First-principles data

crystal & functional & remark & SD of the lowest hop barrier over sites, Cl hopping at charge -1 [eV] \\
\hline
interstitial Cl in loosely packed, low-density amorphous InGaZnO4 (5.53 g/cm³) & HISS & a learned potential made the glass; not checked against measurements; a lower hop is often missed; one hop doesn't show how mobile it is & 0.35 \\